Computed values

Calculations on Ti(CH3)Cl3 adsorbed on Al-terminated Al3Ti(110) precovered with 10.0 Cl per nm² (1.4 nm² cell) with rev-vdW-DF2 (remark: the surface itself rearranges; an adsorbed state may be short-lived; the layer has a lower arrangement that the search missed; may include a further rebuilding of the surface) yield a Ti–C bond distance in the adsorbate of 2.04 Å, a C–H bond distance in the adsorbate of 1.10 Å and a Ti–Cl bond distance in the adsorbate of 2.20 Å.